When an O atom (bonded to 1 In and 2 Ga; 3.01 Å from the defect) at an O vacancy (charge 0; the missing O was bonded to 3 In and 1 Ga; nearest metals In at 1.5 Å, In at 2.1 Å, Ga at 2.5 Å, In at 2.8 Å and Ga at 3.5 Å) in amorphous InGaZnO4 is calculated with r²SCAN (remark: such values missed their lab check; a learned potential made the glass), the quadrupole coupling C_Q of ¹⁷O is 5.08 MHz and the field-gradient asymmetry η is 0.75.